| Crystal | Case | Method | Remark | Zn 2p3/2 CLS relative to the substrate component [eV] |
|---|---|---|---|---|
| hydroxylated wurtzite ZnO(0001) (5.6 bridging OH/nm²) | surface Zn atom (bonded to 4 O; 1.3 Å below the adsorbate-free surface's top heavy atom; one of 3 alike) beside intact adsorbed Mo(CO)6, coverage = 0.92/nm2 | PBEsol ΔSCF on r²SCAN+rVV10 geometries | its lab check passed, but had no case like this; the slab has an unscreened polarization field; the slab's own field lowers the top's lines by roughly 0.2 eV against the substrate's; a bond of the surface opens | 0.32 |